Compound  Symmetry  Case  Method  Remark  Result  measured
AuNi6Al  P4/mmm  -  PET-OMat-S (machine-learned potential)  -  bulk modulus K 183 GPa  -
La2LuScO6  P-6m2  -  LDA  -  calculated Eg 3.11 eV  -
YSc2InN4  P2/m, No. 10  -  r²SCAN+D3(BJ)  doubtful  low-frequency dielectric constant 44.7  -
cubic BZO  -  initialized in the R3m phase  HSE06@PBE  -  calculated direct gap Eg,dir 5.232 eV  smallest direct gap 5.3 eV (cubic perovskite, Gamma-Gamma)